Computed values

Compound & Space group & Method & Atomic volume [Å³/atom] \\
\hline
tetragonal Pd$_{2}$CuIn & P4/mmm, #123 & SCAN & 15.1 \\